Calculated properties

At the r2SCAN level, an O atom (bonded to 2 In, 1 Ga and 1 Zn; 3.29 Å from the defect) at an O vacancy (charge +2; the missing O was bonded to 1 Ga and 3 Zn; nearest metals Zn at 2.1 Å, Zn at 2.6 Å, Zn at 2.7 Å, Ga at 2.9 Å and In at 3.5 Å) in amorphous form of InGaZnO4 (remark: such values missed their lab check; a learned potential made the glass) shows a quadrupole coupling C_Q of ¹⁷O of 2.49 MHz and a field-gradient asymmetry η of 0.72.